Relaxed structures from a DFT study of Mo on Al's site in Al2O3 (R-3c)

They can include metastable forms and reference structures, such as a clean host or a free molecule. Learned potentials proposed many of the starting structures, and made any amorphous part.

A periodic cell (Al75MoO114, charge -4, net moment 1 μB), relaxed in HSE06:
190
Lattice="4.7596 10.9917 -4.3321 7.1393 -9.6178 -4.3321 -11.8989 -1.374 -4.3321" pbc="T T T"
Al 0.009 0.02 -11.092
Al -0.005 -2.741 -10.602
Al -2.365 1.398 -10.591
Al 2.392 1.388 -10.576
O 6.235 -0.014 -9.761
O 4.081 1.234 -9.781
O -0.975 4.126 -9.775
O -3.088 -5.328 -9.696
O -0.907 -4.104 -9.731
O 1.651 -2.856 -9.75
O -3.103 -2.838 -9.742
O -0.719 -1.259 -9.744
O 4.041 -1.275 -9.741
O -3.293 0.006 -9.746
O 1.467 0.001 -9.742
O -0.725 1.265 -9.742
O -3.139 2.859 -9.745
O 1.669 2.851 -9.664
O -3.128 5.38 -9.737
O -3.22 -8.152 -9.607
Al 4.806 2.764 -8.998
Al -4.755 -5.472 -8.879
Al -0.008 -5.495 -8.906
Al -2.37 -1.369 -8.907
Al 2.39 -1.368 -8.906
Al 7.14 -1.377 -8.897
Al -4.775 2.744 -8.907
Al -0.043 2.774 -8.878
Al -2.372 6.854 -8.9
Al -4.765 -8.194 -8.51
Al -2.377 -4.126 -8.409
Al 2.378 -4.118 -8.428
Al -4.77 -0.007 -8.431
Al 0.006 0.014 -8.429
Al 4.785 0.018 -8.429
Al 9.544 -0.012 -8.431
Al -2.399 4.113 -8.43
Al -4.74 8.26 -8.406
Al 2.304 3.925 -8.033
O 3.53 2.613 -7.754
O 0.526 4.153 -7.763
O -3.818 -9.605 -7.556
O 0.76 -6.751 -7.606
O -1.44 -5.491 -7.581
O 3.295 -5.481 -7.592
O -4.036 -4.204 -7.585
O 0.732 -4.231 -7.591
O 5.474 -4.212 -7.589
O -6.395 -2.63 -7.58
O -1.652 -2.642 -7.579
O 3.112 -2.635 -7.59
O 7.864 -2.606 -7.565
O -3.841 -1.379 -7.586
O 0.922 -1.381 -7.597
O 5.685 -1.367 -7.579
O 10.439 -1.389 -7.555
O -6.415 -0.102 -7.585
O -1.66 -0.126 -7.601
O 3.128 -0.128 -7.609
O 7.892 -0.118 -7.576
O -4.049 1.484 -7.595
O 0.713 1.478 -7.57
O 5.605 1.454 -7.623
O -6.225 2.742 -7.579
O -1.509 2.738 -7.615
O 8.075 2.754 -7.586
O -4.051 4.012 -7.582
O 5.546 4.013 -7.59
O -6.417 5.601 -7.586
O -1.704 5.621 -7.573
O -3.851 6.875 -7.567
O 0.91 6.86 -7.564
O -6.411 8.129 -7.575
O -1.646 8.127 -7.574
O -1.619 -8.353 -7.522
O -6.425 -8.339 -7.532
O -4.033 -6.738 -7.533
O -6.226 -5.447 -7.547
O 10.239 1.471 -7.548
O 3.089 5.532 -7.546
O -4.001 9.723 -7.538
Al 2.405 -6.861 -6.752
Al -2.387 1.382 -6.77
Al -7.129 -6.856 -6.742
Al -4.763 -2.751 -6.732
Al 0.003 -2.752 -6.745
Al 9.522 -2.757 -6.725
Al 4.759 -2.743 -6.732
Al -7.172 1.372 -6.741
Al 2.464 1.375 -6.725
Al 7.184 1.366 -6.744
Al -4.776 5.495 -6.745
Al -0.052 5.496 -6.732
Al 4.769 5.457 -6.722
Al -2.364 9.618 -6.737
Al -2.371 -6.853 -6.625
Al 2.411 -9.633 -6.274
Al 0.012 -5.505 -6.27
Al -7.145 -1.394 -6.258
Al -2.394 -1.378 -6.258
Al 2.374 -1.369 -6.262
Al -4.778 2.743 -6.265
Al 4.815 2.717 -6.319
O 1.955 3.126 -6.299
Al -2.396 6.873 -6.256
Al 7.136 6.86 -6.264
Al -4.751 -5.507 -6.247
Al 4.824 -5.501 -6.237
Al 7.145 -1.362 -6.249
Al -9.558 2.772 -6.242
Al 2.362 6.834 -6.234
Al 0.115 2.709 -6.108
O -0.855 -6.863 -5.466
O -3.111 -5.565 -5.465
O 1.467 -2.787 -5.465
O -3.171 0.104 -5.472
O 1.659 0.126 -5.48
O -1.006 1.326 -5.482
O 3.893 1.386 -5.51
O 4.021 -9.736 -5.399
O 1.69 -8.132 -5.449
O 3.834 -6.857 -5.423
O 1.669 -5.605 -5.431
O -5.478 -4.017 -5.395
O -0.727 -4.034 -5.41
O 4.036 -3.998 -5.423
O -8.008 -2.794 -5.412
O -3.301 -2.753 -5.406
O 6.215 -2.72 -5.41
O -5.492 -1.494 -5.415
O -0.733 -1.519 -5.448
O 4.024 -1.477 -5.418
O -7.851 0.113 -5.405
O 6.415 0.115 -5.406
O -5.687 1.373 -5.421
O -7.859 2.642 -5.41
O -3.139 2.643 -5.431
O 6.435 2.63 -5.426
O -5.497 4.24 -5.425
O -0.75 4.244 -5.425
O 4.082 4.206 -5.407
O -3.317 5.497 -5.419
O 1.429 5.484 -5.379
O 6.224 5.494 -5.414
O 4.027 6.73 -5.412
O -0.749 6.761 -5.407
O 1.617 8.318 -5.415
O 6.422 8.33 -5.401
O 3.764 9.525 -5.391
O 6.33 -8.018 -5.285
O 6.368 -5.509 -5.325
O -10.064 -1.521 -5.325
Al 2.309 3.906 -4.678
Al 4.764 -8.242 -4.553
Al -2.394 -4.189 -4.565
Al 2.396 -4.123 -4.583
Al -9.521 0.029 -4.551
Al -4.772 -0.006 -4.58
Al -0.006 -0.025 -4.643
Al 4.707 0.059 -4.59
Al -2.394 4.125 -4.577
Al 4.755 8.247 -4.596
O 0.975 2.487 -4.47
Al 2.408 -6.861 -4.105
Al -4.75 -2.759 -4.083
Al -0.013 -2.821 -4.101
Al 4.765 -2.726 -4.086
Al -7.145 1.384 -4.088
Al -2.395 1.352 -4.131
Al 0.013 5.514 -4.059
Al 4.711 5.474 -4.086
Al 2.023 1.224 -3.614
O -1.638 -0.084 -3.367
O 3.125 -5.381 -3.258
O 0.926 -4.181 -3.261
O -1.662 -2.928 -3.251
O 0.807 -1.476 -3.316
O -6.205 0 -3.259
O -4.036 1.264 -3.27
O -1.693 2.888 -3.298
O 3.12 -2.881 -3.248
O -4.044 -1.28 -3.242
O 3.348 -0.043 -3.241
O 3.084 2.838 -3.233
O 3.118 5.39 -3.209
O 0.869 4.297 -3.056
Al 0.075 2.622 -2.812
Al -2.348 -1.404 -2.384
Al 2.366 -1.397 -2.386
Mo 0.136 0.231 -2.213

A periodic cell (Al75MoO114, charge -3), relaxed in HSE06:
190
Lattice="4.7596 10.9917 -4.3321 7.1393 -9.6178 -4.3321 -11.8989 -1.374 -4.3321" pbc="T T T"
O 0.835 1.377 -11.814
Al -0.001 0.008 -11.059
Al 2.379 1.374 -10.794
Al 0.01 -2.737 -10.593
Al -2.378 1.377 -10.584
O 1.66 -2.858 -9.756
O -0.927 4.113 -9.756
O -3.107 -5.348 -9.74
O -0.911 -4.098 -9.727
O -3.11 -2.843 -9.745
O -0.736 -1.266 -9.749
O 4.056 -1.291 -9.707
O -3.301 -0.001 -9.744
O 1.442 -0.001 -9.748
O 6.223 -0.003 -9.749
O -0.768 1.255 -9.707
O 4.038 1.251 -9.748
O -3.113 2.861 -9.745
O 1.656 2.873 -9.748
O -3.103 5.375 -9.748
Al -4.759 -5.521 -8.905
Al 0.011 -5.495 -8.882
Al -2.368 -1.368 -8.896
Al 7.128 -1.365 -8.896
Al 2.38 -1.347 -8.93
Al 0.022 2.734 -8.93
Al 4.735 2.736 -8.93
Al -4.758 2.754 -8.902
Al -2.387 6.86 -8.882
Al -4.694 -8.316 -8.412
Al -2.367 -4.125 -8.421
Al 2.379 -4.112 -8.43
Al -4.746 -0.012 -8.437
Al 0.018 0.004 -8.428
Al 4.746 0.015 -8.428
Al 9.514 0.014 -8.421
Al -2.373 4.117 -8.43
Al 2.372 4.104 -8.428
Al -4.731 8.338 -8.412
O -6.419 -8.352 -7.573
O -4.032 -6.759 -7.59
O 0.734 -6.753 -7.573
O -6.215 -5.502 -7.583
O -1.452 -5.473 -7.559
O 3.286 -5.486 -7.58
O -4.004 -4.253 -7.575
O 0.734 -4.231 -7.578
O 5.483 -4.221 -7.592
O -6.284 -2.706 -7.581
O -1.65 -2.638 -7.579
O 3.112 -2.647 -7.581
O 7.857 -2.61 -7.579
O -3.811 -1.378 -7.579
O 0.914 -1.411 -7.624
O 5.683 -1.363 -7.576
O 10.444 -1.34 -7.575
O -6.36 -0.134 -7.599
O -1.643 -0.118 -7.576
O 3.104 -0.121 -7.6
O 7.868 -0.108 -7.579
O -4.019 1.484 -7.592
O 0.721 1.494 -7.6
O 5.524 1.499 -7.624
O 10.224 1.481 -7.559
O -6.174 2.773 -7.584
O -1.471 2.75 -7.581
O 3.311 2.75 -7.599
O 8.056 2.753 -7.578
O -4.016 4.019 -7.58
O 0.699 4.036 -7.624
O 5.495 4.021 -7.581
O -6.408 5.614 -7.583
O -1.653 5.602 -7.578
O 3.097 5.604 -7.576
O -3.837 6.863 -7.573
O 0.918 6.87 -7.579
O -6.41 8.133 -7.59
O -1.636 8.116 -7.559
O -1.607 -8.281 -7.482
O -3.991 9.654 -7.482
Al -7.09 1.36 -6.772
Al -7.135 -6.877 -6.747
Al -2.374 -6.873 -6.727
Al 2.369 -6.87 -6.747
Al -4.702 -2.774 -6.735
Al 0.001 -2.744 -6.742
Al 4.764 -2.747 -6.737
Al 9.512 -2.684 -6.735
Al -2.383 1.369 -6.737
Al 2.379 1.374 -6.698
Al 7.135 1.374 -6.742
Al -4.756 5.505 -6.747
Al 0.001 5.493 -6.742
Al 4.755 5.501 -6.737
Al -2.387 9.614 -6.727
Al 2.364 -9.613 -6.261
Al -4.757 -5.51 -6.261
Al 0 -5.499 -6.252
Al 4.749 -5.495 -6.257
Al -7.074 -1.468 -6.279
Al -2.371 -1.366 -6.25
Al 2.387 -1.402 -6.291
Al 7.127 -1.369 -6.25
Al -4.755 2.757 -6.257
Al -0.03 2.756 -6.291
Al 4.779 2.77 -6.291
Al -9.471 2.853 -6.279
Al -2.384 6.871 -6.252
Al 2.381 6.858 -6.25
Al 7.143 6.862 -6.257
Al -9.52 0.001 -5.954
O -10.304 -1.546 -5.458
O 1.584 0.011 -5.546
O -7.788 0.095 -5.458
O 3.957 1.368 -5.546
O -10.468 1.453 -5.458
O 1.596 2.744 -5.546
O 4.004 -9.73 -5.395
O 1.644 -8.124 -5.424
O 6.378 -8.139 -5.358
O 3.824 -6.87 -5.416
O -0.911 -6.832 -5.375
O -3.11 -5.6 -5.417
O 1.653 -5.605 -5.413
O 6.394 -5.601 -5.431
O -5.475 -4.032 -5.395
O -0.732 -4.011 -5.412
O 4.032 -4.017 -5.415
O -8.04 -2.771 -5.358
O -3.289 -2.755 -5.413
O 1.458 -2.77 -5.427
O 6.228 -2.764 -5.424
O -5.46 -1.505 -5.408
O -0.737 -1.494 -5.419
O 4.048 -1.506 -5.433
O -3.13 0.11 -5.424
O 6.421 0.11 -5.419
O -5.67 1.385 -5.431
O -0.95 1.369 -5.433
O -3.117 2.639 -5.415
O 6.429 2.649 -5.427
O -7.859 2.668 -5.358
O -5.484 4.245 -5.416
O -0.75 4.245 -5.427
O 4.038 4.26 -5.433
O -3.303 5.493 -5.413
O 1.453 5.507 -5.419
O 6.221 5.502 -5.415
O -0.729 6.761 -5.412
O 4.038 6.777 -5.424
O 1.637 8.347 -5.413
O 6.413 8.339 -5.431
O 3.805 9.603 -5.408
Al 4.752 -8.233 -4.55
Al -2.382 -4.135 -4.564
Al 2.382 -4.126 -4.57
Al -4.783 0.012 -4.572
Al 0.046 0.02 -4.582
Al 4.718 0.032 -4.582
Al -2.387 4.122 -4.57
Al 2.372 4.072 -4.582
Al 4.78 8.258 -4.572
Al 2.37 -6.874 -4.098
Al -4.771 -2.758 -4.089
Al -0.019 -2.754 -4.105
Al 4.773 -2.732 -4.084
Al -7.236 1.353 -4.079
Al -2.375 1.354 -4.084
Al 0.002 5.515 -4.105
Al 4.738 5.501 -4.084
Mo 2.379 1.375 -4.016
O 0.914 -4.131 -3.26
O 3.107 -2.909 -3.252
O 0.683 -1.295 -3.267
O -6.219 0.002 -3.257
O -4.039 1.263 -3.251
O -1.695 2.885 -3.252
O 0.915 4.178 -3.267
O 3.107 -5.401 -3.248
O -1.669 -2.881 -3.247
O -4.063 -1.276 -3.243
O 3.512 -0.302 -3.204
O -1.583 -0.074 -3.249
O 0.361 1.231 -3.204
O 3.264 3.194 -3.204
O 3.105 5.53 -3.249
Al -2.433 -1.411 -2.403
Al 2.341 -1.41 -2.44
Al -0.014 2.799 -2.44
Al -0.116 -0.01 -1.946

A periodic cell (Al75MoO114, charge -1, net moment 2 μB), relaxed in HSE06:
190
Lattice="4.7596 10.9917 -4.3321 7.1393 -9.6178 -4.3321 -11.8989 -1.374 -4.3321" pbc="T T T"
Al -0.005 0.001 -11.081
Al -0.007 -2.747 -10.587
Al -2.377 1.367 -10.587
Al 2.382 1.372 -10.593
O -3.115 -5.393 -9.753
O -0.914 -4.158 -9.793
O -3.101 -2.868 -9.765
O -0.726 -1.252 -9.765
O -3.313 -0.003 -9.764
O 1.468 -0.001 -9.753
O -0.702 1.288 -9.793
O -0.926 4.124 -9.75
O 1.647 -2.86 -9.749
O 4.031 -1.259 -9.748
O 6.217 0.003 -9.75
O 4.031 1.263 -9.749
O -3.107 2.856 -9.749
O 1.656 2.853 -9.749
O -3.121 5.374 -9.744
Al -4.764 -5.498 -8.901
Al 0.006 -5.498 -8.909
Al -2.379 -1.374 -8.875
Al 2.384 -1.377 -8.901
Al 7.139 -1.373 -8.907
Al 4.759 2.747 -8.904
Al -4.759 2.753 -8.901
Al -0.001 2.754 -8.909
Al -2.401 6.863 -8.903
Al -4.76 -8.246 -8.424
Al -2.376 -4.156 -8.45
Al 2.384 -4.123 -8.422
Al -4.79 0.014 -8.45
Al 0.027 0.02 -8.45
Al 4.762 0.001 -8.424
Al 9.519 0 -8.441
Al -2.382 4.126 -8.422
Al 2.379 4.116 -8.425
Al -4.764 8.248 -8.421
O -1.53 -2.756 -7.702
O -4.001 -1.419 -7.701
O -1.608 0.053 -7.702
O -3.832 -9.621 -7.59
O -6.413 -8.356 -7.588
O -1.652 -8.359 -7.581
O -4.033 -6.767 -7.581
O 0.728 -6.762 -7.579
O -6.221 -5.506 -7.589
O -1.456 -5.521 -7.591
O 3.306 -5.487 -7.571
O -4.035 -4.251 -7.588
O 0.749 -4.254 -7.58
O 5.493 -4.231 -7.58
O -6.438 -2.644 -7.58
O 3.119 -2.635 -7.589
O 7.869 -2.636 -7.585
O 0.939 -1.369 -7.588
O 5.683 -1.376 -7.588
O 10.442 -1.373 -7.594
O -6.433 -0.101 -7.59
O 3.117 -0.109 -7.581
O 7.868 -0.113 -7.594
O -4.044 1.498 -7.588
O 0.749 1.5 -7.591
O 5.488 1.492 -7.59
O 10.246 1.486 -7.594
O 3.306 2.749 -7.581
O 8.061 2.747 -7.585
O -6.224 2.754 -7.581
O -1.45 2.776 -7.58
O -4.037 4.018 -7.589
O 0.732 4.011 -7.579
O 5.487 4.013 -7.578
O -6.41 5.61 -7.589
O -1.661 5.607 -7.571
O 3.108 5.599 -7.58
O -3.843 6.873 -7.58
O -6.411 8.133 -7.585
O -1.657 8.129 -7.576
O -4.028 9.729 -7.578
O 0.91 6.847 -7.541
Al -7.139 -6.875 -6.738
Al -2.383 -6.876 -6.737
Al 2.375 -6.86 -6.728
Al -4.781 -2.764 -6.732
Al 0.024 -2.758 -6.732
Al 4.763 -2.745 -6.738
Al 9.522 -2.745 -6.749
Al -7.143 1.38 -6.737
Al -2.383 1.4 -6.731
Al 2.387 1.374 -6.737
Al 7.14 1.369 -6.749
Al -4.764 5.498 -6.738
Al -0.007 5.487 -6.728
Al 4.757 5.497 -6.738
Al -2.377 9.619 -6.738
Al 2.383 -9.609 -6.258
Al -4.763 -5.493 -6.254
Al -0.002 -5.499 -6.261
Al 4.763 -5.498 -6.257
Al -7.141 -1.371 -6.261
Mo -2.379 -1.374 -6.342
Al 2.379 -1.378 -6.253
Al 7.144 -1.368 -6.255
Al -9.522 2.747 -6.261
Al -4.756 2.749 -6.253
Al 0.003 2.747 -6.261
Al 4.76 2.751 -6.261
Al -2.379 6.874 -6.257
Al 2.37 6.869 -6.258
Al 7.135 6.868 -6.257
O 6.375 0.122 -5.46
O 4.034 -9.729 -5.421
O 1.647 -8.133 -5.404
O 6.413 -8.134 -5.418
O -0.92 -6.875 -5.415
O 3.839 -6.865 -5.407
O -3.109 -5.634 -5.411
O 1.651 -5.618 -5.41
O 6.413 -5.61 -5.416
O -5.553 -4.043 -5.423
O -0.722 -4.022 -5.414
O 4.045 -4.016 -5.412
O -3.424 -2.91 -5.362
O 1.518 -2.787 -5.423
O -8.071 -2.743 -5.41
O 6.219 -2.745 -5.416
O -10.247 -1.482 -5.404
O -5.502 -1.485 -5.413
O -0.527 -1.51 -5.362
O 4.031 -1.489 -5.418
O -7.874 0.112 -5.415
O 1.674 0.124 -5.411
O -3.189 0.299 -5.361
O -10.441 1.373 -5.416
O -5.704 1.388 -5.411
O -0.915 1.386 -5.413
O 3.841 1.381 -5.417
O -7.876 2.635 -5.417
O 1.654 2.641 -5.415
O 6.406 2.646 -5.421
O -3.105 2.708 -5.423
O -5.485 4.235 -5.418
O -0.72 4.239 -5.41
O 4.03 4.234 -5.416
O -3.305 5.511 -5.412
O 1.46 5.493 -5.404
O 6.213 5.494 -5.416
O -0.734 6.757 -5.407
O 4.028 6.757 -5.418
O 1.649 8.358 -5.421
O 6.414 8.351 -5.407
O 3.836 9.615 -5.421
Al 4.76 -8.244 -4.574
Al -2.378 -4.14 -4.568
Al 2.396 -4.137 -4.571
Al -9.52 0.001 -4.572
Al -4.777 0.007 -4.568
Al 0.015 0.011 -4.567
Al 4.755 -0.004 -4.577
Al -2.375 4.143 -4.571
Al 2.381 4.122 -4.572
Al 4.759 8.244 -4.575
Al 2.378 -6.876 -4.089
Al -4.765 -2.775 -4.085
Al 4.756 -2.752 -4.09
Al 0.026 -2.739 -4.085
Al -7.144 1.378 -4.093
Al -2.401 1.392 -4.085
Al 2.386 1.376 -4.093
Al 0.006 5.497 -4.089
Al 4.758 5.498 -4.092
O -1.65 -2.869 -3.255
O -4.04 -1.259 -3.255
O -1.45 0.006 -3.255
O 3.103 5.38 -3.258
O 3.108 -5.39 -3.248
O 0.927 -4.125 -3.244
O 3.114 -2.868 -3.239
O 0.754 -1.261 -3.209
O -6.224 0.005 -3.248
O 3.299 0.002 -3.247
O -4.045 1.284 -3.208
O 0.736 1.266 -3.248
O -1.651 2.866 -3.244
O 3.106 2.862 -3.249
O 0.921 4.119 -3.246
Al -2.38 -1.374 -2.441
Al 2.391 -1.376 -2.396
Al 0 2.745 -2.406
Al 0.005 -0.008 -1.926

A periodic cell (Al75MoO114, charge +1, net moment 2 μB), relaxed in HSE06:
190
Lattice="4.7596 10.9917 -4.3321 7.1393 -9.6178 -4.3321 -11.8989 -1.374 -4.3321" pbc="T T T"
Al 0.003 0.002 -11.088
Al 0.008 -2.757 -10.6
Al -2.376 1.386 -10.6
Al 2.381 1.373 -10.589
O -0.925 -4.126 -9.754
O -3.112 -2.866 -9.761
O -0.722 -1.262 -9.761
O -3.306 0.006 -9.761
O -0.724 1.263 -9.754
O -0.924 4.121 -9.75
O -3.114 -5.384 -9.748
O 1.651 -2.861 -9.748
O 4.032 -1.262 -9.746
O 1.46 -0.005 -9.748
O 6.217 0 -9.749
O 4.03 1.261 -9.745
O -3.107 2.86 -9.748
O 1.651 2.854 -9.745
O -3.111 5.383 -9.749
Al -2.38 -1.374 -9.019
Al -4.77 -5.499 -8.907
Al 0.003 -5.498 -8.91
Al 2.387 -1.381 -8.907
Al 7.137 -1.376 -8.909
Al 4.759 2.746 -8.903
Al -4.758 2.758 -8.907
Al 0 2.752 -8.909
Al -2.395 6.867 -8.904
Al -4.759 -8.242 -8.422
Al -2.387 -4.153 -8.449
Al 2.391 -4.127 -8.433
Al -4.783 0.022 -8.449
Al 0.03 0.01 -8.449
Al 4.758 0 -8.422
Al 9.519 0 -8.427
Al -2.381 4.134 -8.433
Al 2.379 4.103 -8.42
Al -4.761 8.247 -8.422
O -3.837 -9.616 -7.583
O -6.411 -8.354 -7.583
O -1.656 -8.355 -7.578
O -4.032 -6.755 -7.58
O 0.724 -6.759 -7.578
O -6.217 -5.494 -7.584
O -1.458 -5.496 -7.579
O 3.305 -5.497 -7.582
O 0.742 -4.25 -7.589
O -4.029 -4.229 -7.577
O 5.489 -4.232 -7.583
O -1.607 -2.658 -7.628
O -6.432 -2.64 -7.589
O 3.106 -2.637 -7.584
O 7.867 -2.635 -7.585
O -3.878 -1.402 -7.628
O 0.917 -1.374 -7.577
O 5.681 -1.374 -7.583
O 10.441 -1.373 -7.584
O -6.411 -0.111 -7.579
O -1.655 -0.063 -7.628
O 3.106 -0.114 -7.58
O 7.868 -0.112 -7.584
O -4.028 1.482 -7.577
O 0.729 1.486 -7.579
O 5.487 1.486 -7.583
O 10.247 1.486 -7.584
O -6.214 2.747 -7.58
O 3.304 2.743 -7.578
O 8.063 2.748 -7.585
O -1.45 2.768 -7.588
O -4.029 4.009 -7.584
O 0.731 4.007 -7.578
O 5.488 4.008 -7.578
O -6.41 5.607 -7.583
O -1.652 5.611 -7.582
O 3.112 5.598 -7.578
O -3.839 6.87 -7.583
O 0.923 6.86 -7.567
O -6.411 8.131 -7.585
O -1.66 8.133 -7.578
O -4.033 9.731 -7.578
Al 9.52 -2.751 -6.756
Al 7.136 1.375 -6.756
Al -7.14 -6.868 -6.744
Al -2.382 -6.873 -6.736
Al 2.376 -6.864 -6.733
Al -4.829 -2.789 -6.745
Al 0.07 -2.787 -6.745
Al 4.758 -2.75 -6.744
Al -7.141 1.378 -6.736
Al 2.384 1.374 -6.736
Al -2.381 1.454 -6.745
Al -4.758 5.496 -6.744
Al -0.003 5.49 -6.733
Al 4.763 5.489 -6.732
Al -2.387 9.618 -6.732
Al -4.759 -5.508 -6.255
Al -0.002 -5.51 -6.257
Al 4.759 -5.496 -6.257
Al -7.15 -1.365 -6.257
Mo -2.38 -1.374 -6.251
Al 2.39 -1.367 -6.255
Al 7.127 -1.376 -6.268
Al -9.521 2.747 -6.257
Al 4.76 2.75 -6.257
Al -4.771 2.753 -6.255
Al 0.013 2.753 -6.257
Al -2.38 6.87 -6.257
Al 7.139 6.87 -6.257
Al 2.379 -9.613 -6.242
Al 2.376 6.867 -6.242
O 4.032 -9.73 -5.418
O 1.648 -8.131 -5.41
O 6.41 -8.132 -5.417
O -0.925 -6.873 -5.412
O 3.836 -6.868 -5.415
O -3.108 -5.622 -5.41
O 1.648 -5.61 -5.414
O 6.409 -5.609 -5.414
O -5.507 -4.021 -5.418
O -0.725 -3.999 -5.423
O 4.033 -4.011 -5.417
O -3.338 -2.838 -5.373
O 1.476 -2.759 -5.418
O -8.062 -2.744 -5.414
O 6.216 -2.747 -5.416
O -10.246 -1.484 -5.41
O -5.481 -1.494 -5.423
O -0.633 -1.471 -5.373
O 4.032 -1.487 -5.418
O -7.87 0.115 -5.412
O 1.663 0.119 -5.41
O 6.408 0.116 -5.422
O -3.169 0.188 -5.372
O -10.443 1.376 -5.413
O -5.694 1.381 -5.409
O -0.934 1.372 -5.423
O 3.842 1.377 -5.413
O -7.873 2.639 -5.413
O 1.654 2.636 -5.412
O 6.414 2.641 -5.416
O -3.109 2.658 -5.418
O -5.488 4.235 -5.418
O -0.726 4.232 -5.414
O 4.032 4.234 -5.413
O -3.302 5.499 -5.417
O 1.458 5.493 -5.41
O 6.216 5.498 -5.414
O -0.73 6.756 -5.416
O 4.03 6.758 -5.417
O 1.651 8.358 -5.418
O 6.412 8.356 -5.416
O 3.835 9.617 -5.418
Al 4.759 -8.241 -4.577
Al 2.39 -4.133 -4.572
Al -9.522 0.001 -4.57
Al 4.756 -0.001 -4.577
Al -2.375 4.136 -4.572
Al 2.382 4.123 -4.57
Al 4.762 8.243 -4.577
Al -2.359 -4.175 -4.537
Al -4.816 0.009 -4.538
Al 0.036 0.045 -4.537
Al 2.378 -6.872 -4.09
Al -4.782 -2.768 -4.064
Al 0.028 -2.756 -4.064
Al 4.749 -2.754 -4.101
Al -7.155 1.384 -4.088
Al -2.387 1.403 -4.064
Al 2.396 1.383 -4.088
Al 0.003 5.496 -4.09
Al 4.76 5.495 -4.09
O 3.109 -5.385 -3.251
O -1.647 -2.859 -3.259
O -4.032 -1.266 -3.259
O -1.461 0.004 -3.259
O 3.109 5.383 -3.25
O 0.926 -4.13 -3.246
O 3.106 -2.862 -3.25
O 0.737 -1.256 -3.235
O -6.227 0.002 -3.246
O 3.303 0.004 -3.246
O -4.04 1.267 -3.234
O 0.735 1.27 -3.246
O -1.646 2.867 -3.246
O 3.111 2.864 -3.246
O 0.924 4.123 -3.246
Al -2.38 -1.374 -2.402
Al 2.386 -1.373 -2.401
Al 0.004 2.754 -2.4
Al 0.004 -0.002 -1.91
